NbMoO5 in I4mm was studied in PBEsol, where its electronic density of states near the Fermi level (within about 0.2 eV) equals 0.276 states/eV per atom. SrIn2Ag in P4/mmm (uniaxial [100] strain of +3%, laterally clamped) was studied in PBEsol, where its wavenumber of the lowest-lying optical phonon at the Brillouin zone centre (negative if imaginary) equals 66.56 1/cm.